Computed values

LaLuScMg3 (space group I4/mmm) by PBEsol → volume per atom 25.7 Å³ per atom